First-principles data

compound & symmetry & theory & remark & ΔH$_{mix}$ relative to Fr$_{2}$AsOF$_{5}$ (I4mm) and Fr$_{2}$AsOCl$_{5}$ (I4mm) [meV/atom] \\
\hline
Fr2AsOClF4 & I4mm & PET-MAD-S 1.6 (machine-learned potential) & doubtful: the cell and its end members may not have kept one structure & 28.97 \\